1. BeZnSeTe [Pmm2], neutral Te-site vacancy (V_Te), 32-atom cell, from the pure elements: PBEsol formation energy 2.7 eV
2. ZrTaCr₂O₈ [Cmmm], neutral O-site vacancy (V_O) (next to 2 Cr and 1 Zr), 24-atom cell, from the pure elements: PBEsol formation energy 3.7 eV
3. Hf₂Ti₂N₃ [P1̄], neutral Hf on the Ti site (Hf_Ti), 35-atom cell, from the pure elements: r2SCAN+SOC (remark: doubtful: it includes the strain energy of another functional's geometry) formation energy 0.6 eV
4. Ge2HfTiO6 [R3m], neutral Ge vacancy (site 2 of 2), 40-atom cell, from the pure elements: LAK (remark: doubtful: it includes the strain energy of another functional's geometry) formation energy 1.5 eV
5. Zn₄Al₃ [P6₃/m], neutral Zn on the Al site (Zn_Al), 28-atom cell, Al-rich: PBEsol (remark: doubtful) formation energy -0.1 eV
6. NaMgCuF₆ [P312], neutral F-site vacancy (V_F), 27-atom cell, from the pure elements: HSE06 (remark: doubtful: it includes the strain energy of another functional's geometry) formation energy 1.8 eV
7. In₃Al₅PAs₇ [Pm], neutral As on the In site (As_In) (site 2 of 3), 32-atom cell, from the pure elements: r2SCAN formation energy 2.0 eV
8. Ti₂CrTa₃C₆ [C2/m], neutral Cr on the Ta site (Cr_Ta) (site 1 of 2), 24-atom cell, from the pure elements: HSE06 (remark: doubtful: it includes the strain energy of another functional's geometry) formation energy 2.0 eV
9. TiMnTe₄ [P3̄m1], neutral Ti-site vacancy (V_Ti), 24-atom cell, from the pure elements: HSE06 (remark: doubtful: it includes the strain energy of another functional's geometry) formation energy 4.0 eV
10. In2Ga2PAs3 [Pm], neutral In vacancy (site 3 of 4), 32-atom cell, from the pure elements: r2SCAN (remark: doubtful) formation energy 3.7 eV
11. Y₆Ge₃Se₂Te [C2/m], neutral Se-site vacancy (V_Se), 36-atom cell, from the pure elements: r2SCAN+D3(BJ)-ATM (remark: doubtful: it includes the strain energy of another functional's geometry) formation energy 5.1 eV
12. Y₂Pt₈P [Cm], neutral Pt-site vacancy (V_Pt) (site 4 of 5), 33-atom cell, from the pure elements: optB88-vdW (remark: doubtful: it includes the strain energy of another functional's geometry) formation energy 1.4 eV